{"formula": "HfZrVTeSe5", "sg": "P1", "xc": "PBEsol+DMFT", "largest long-lived d-shell local moment in the paramagnetic state [μ_B]": 1.404, "maximum short-time (τ = 0) d-shell moment [μ_B]": 2.144, "quasiparticle mass enhancement factor m*/m_b": 2.227}
{"formula": "NbNiO4(001) surface", "sg": "C2/m", "case": "6.1 Å thick film", "xc": "PBEsol+DMFT", "largest long-lived d-shell local moment in the paramagnetic state [μ_B]": 1.087, "maximum short-time (τ = 0) d-shell moment [μ_B]": 1.443, "quasiparticle mass enhancement factor m*/m_b": 2.284}
{"formula": "MoZrTi2S8", "sg": "C2/m", "xc": "PBEsol+DMFT", "largest long-lived d-shell local moment in the paramagnetic state [μ_B]": 1.083, "maximum short-time (τ = 0) d-shell moment [μ_B]": 2.016}
{"formula": "NiPt2Ir3", "sg": "P-1", "xc": "PBEsol+DMFT", "largest long-lived d-shell local moment in the paramagnetic state [μ_B]": 0.198, "maximum short-time (τ = 0) d-shell moment [μ_B]": 1.048, "quasiparticle mass enhancement factor m*/m_b": 1.156}
{"formula": "Fe5Co3", "sg": "R-3m", "xc": "PBEsol+DMFT", "largest long-lived d-shell local moment in the paramagnetic state [μ_B]": 2.330, "maximum short-time (τ = 0) d-shell moment [μ_B]": 2.630}
{"formula": "Co2Nb", "sg": "Fd-3m", "case": "point defect Sc_Nb, 1 in every 8 substituted", "xc": "PBEsol+DMFT", "largest long-lived d-shell local moment in the paramagnetic state [μ_B]": 0.253, "maximum short-time (τ = 0) d-shell moment [μ_B]": 1.758}
{"formula": "W4MoO12", "sg": "I4/mmm", "case": "Ta substituting for W, 1 in 8", "xc": "PBEsol+DMFT", "largest long-lived d-shell local moment in the paramagnetic state [μ_B]": 1.419, "maximum short-time (τ = 0) d-shell moment [μ_B]": 1.886}
{"formula": "KH4MnO2Cl3", "sg": "P-1", "case": "neutral O interstitial, 44-atom cell", "xc": "PBEsol+DMFT", "largest long-lived d-shell local moment in the paramagnetic state [μ_B]": 4.870, "maximum short-time (τ = 0) d-shell moment [μ_B]": 4.883}
{"formula": "CoMg2H5", "sg": "P4/nmm", "xc": "PBEsol+DMFT", "largest long-lived d-shell local moment in the paramagnetic state [μ_B]": 0.000, "maximum short-time (τ = 0) d-shell moment [μ_B]": 1.115}
{"formula": "anti-CdI2-type Ti2O", "case": "point defect Mn_Ti, 1 in every 18 substituted", "xc": "PBEsol+DMFT", "largest long-lived d-shell local moment in the paramagnetic state [μ_B]": 4.180, "maximum short-time (τ = 0) d-shell moment [μ_B]": 4.300}
{"formula": "Zn3CoTi4", "sg": "P4/mmm", "case": "point defect Co_Zn^0 (next to 8 Ti and 6 Zn), 32 atoms per supercell", "xc": "PBEsol+DMFT", "largest long-lived d-shell local moment in the paramagnetic state [μ_B]": 0.799, "maximum short-time (τ = 0) d-shell moment [μ_B]": 1.736}
{"formula": "rhombohedral Al8Mn5", "case": "point defect Mo_Al (next to 8 Al and 3 Mn), 1 in every 16 substituted", "xc": "PBEsol+DMFT", "largest long-lived d-shell local moment in the paramagnetic state [μ_B]": 2.361, "maximum short-time (τ = 0) d-shell moment [μ_B]": 2.897}
{"formula": "γ-MnSe(10-10) surface", "case": "3.6 Å thick film", "xc": "PBEsol+DMFT", "remark": "not the ground state", "largest long-lived d-shell local moment in the paramagnetic state [μ_B]": 4.828, "maximum short-time (τ = 0) d-shell moment [μ_B]": 4.846}
{"formula": "Cr4AuGaC2", "sg": "P-6m2", "xc": "PBEsol+DMFT", "largest long-lived d-shell local moment in the paramagnetic state [μ_B]": 0.566, "maximum short-time (τ = 0) d-shell moment [μ_B]": 2.029}
{"formula": "LaCuO3", "sg": "Ama2", "xc": "PBEsol+DMFT", "largest long-lived d-shell local moment in the paramagnetic state [μ_B]": 0.021, "maximum short-time (τ = 0) d-shell moment [μ_B]": 0.817}
{"formula": "ZnCo2ScGe2", "sg": "P-3m1", "xc": "PBEsol+DMFT", "largest long-lived d-shell local moment in the paramagnetic state [μ_B]": 0.145, "maximum short-time (τ = 0) d-shell moment [μ_B]": 1.366, "quasiparticle mass enhancement factor m*/m_b": 1.290}
{"formula": "CuPt2Co2", "sg": "Imm2", "xc": "PBEsol+DMFT", "largest long-lived d-shell local moment in the paramagnetic state [μ_B]": 1.267, "maximum short-time (τ = 0) d-shell moment [μ_B]": 1.768, "quasiparticle mass enhancement factor m*/m_b": 2.796}
{"formula": "Pd2W", "sg": "Immm", "xc": "PBEsol+DMFT", "largest long-lived d-shell local moment in the paramagnetic state [μ_B]": 0.020, "maximum short-time (τ = 0) d-shell moment [μ_B]": 0.811}
{"formula": "Hf3Si", "case": "(111)-oriented film, approx. thickness 7 Å, Ti instead of the outermost Hf", "xc": "PBEsol+DMFT", "largest long-lived d-shell local moment in the paramagnetic state [μ_B]": 0.415, "maximum short-time (τ = 0) d-shell moment [μ_B]": 1.706, "quasiparticle mass enhancement factor m*/m_b": 1.300}
{"formula": "Cr2Mg2O7", "case": "(110)-oriented film, thickness: approx. 15 Å, indexing: ordered cell, substitution: S for outermost O", "xc": "PBEsol+DMFT", "largest long-lived d-shell local moment in the paramagnetic state [μ_B]": 1.801, "maximum short-time (τ = 0) d-shell moment [μ_B]": 2.254}
{"formula": "CoIr2Ru(100) surface", "sg": "I4/mmm", "case": "3.7 Å thick film", "xc": "PBEsol+DMFT", "largest long-lived d-shell local moment in the paramagnetic state [μ_B]": 0.932, "maximum short-time (τ = 0) d-shell moment [μ_B]": 1.678, "quasiparticle mass enhancement factor m*/m_b": 1.760}
{"formula": "CrPt3", "sg": "I4/mmm", "xc": "PBEsol+DMFT", "largest long-lived d-shell local moment in the paramagnetic state [μ_B]": 3.161, "maximum short-time (τ = 0) d-shell moment [μ_B]": 3.518}
{"formula": "corundum-type Ti2O3", "sg": "R-3c", "case": "Sb substituting for Ti, 1 in 16", "xc": "PBEsol+DMFT", "largest long-lived d-shell local moment in the paramagnetic state [μ_B]": 0.395, "maximum short-time (τ = 0) d-shell moment [μ_B]": 1.414}
{"formula": "Al2CuTi", "sg": "P4/mmm", "xc": "PBEsol+DMFT", "largest long-lived d-shell local moment in the paramagnetic state [μ_B]": 0.230, "maximum short-time (τ = 0) d-shell moment [μ_B]": 1.639, "quasiparticle mass enhancement factor m*/m_b": 1.170}